DFT results

| formula | symmetry | theory | total magnetic moment per atom [μ_B/atom] |
|---|---|---|---|
| MnCoPtNi | Pmmm | PBE | 1.42 |
| Heusler Co2MnTi | Fm-3m | PBE | 1.23 |
| Fe2Co3Ni3 | P-4m2 | PBE | 1.49 |
| CoNi2Cu | P3m1 | rSCAN | 0.76 |